Simulation summary

Formula	Symmetry	System	Functional	Result
ZrO	P-62m, No. 189	constrained to the TiO lattice	r2SCAN	electronic density of states near the Fermi level (within about 0.2 eV) 0.041 states/eV per atom; direction-averaged ωp 2.142 eV; Drude plasma frequency for light polarized in the basal plane 2.152 eV; free-carrier plasma energy in the c direction 2.121 eV; bulk resistivity × MFP, directional mean 72.83 10⁻¹⁶ Ω m²; product of resistivity and electron mean free path in the ab plane 71.79 10⁻¹⁶ Ω m²
Ra2LaMoO6	Fm-3m, No. 225	-1.5% biaxial strain parallel to (001)	PBEsol+U+SOC	electronic density of states near the Fermi level (within about 0.2 eV) 0.379 states/eV per atom